First-principles data

When Se on C's site in C in Fd-3m (charge -1, spin 1/2, about Cs symmetry, nucleus: C with 3 C at 1.51 to 1.52 Å and 1 Se at 1.87 Å, 1.87 Å from the atom with the most spin, the higher in isotropic coupling's size of 2 such) is calculated with PBEsol on HSE06 geometries (remark: this charge is never the stable one; probably depends on the cell's size), the isotropic ¹³C hyperfine coupling constant is 120 MHz, the ¹³C anisotropic hyperfine parameter b (A∥ = a + 2b) is 6.87 MHz and the Voronoi spin population of the atom is 0.074 electrons.
When rhodium replacing silicon in 3C-carborundum (3C polytype, charge 0, spin 1/2, about C3v symmetry, nucleus: C with 4 Si at 1.88 to 1.89 Å, 4.78 Å from the atom with the most spin, mean of 3 alike) is calculated with PBEsol on HSE06 geometries, the isotropic ¹³C hyperfine coupling constant is 24.8 MHz, the ¹³C anisotropic hyperfine parameter b (A∥ = a + 2b) is 0.59 MHz and the Voronoi spin population of the atom is 0.009 electrons.